- Mn2FePt9 (P-3m1): rVV10 magnetic moment per atom 1.09 Bohr magnetons per atom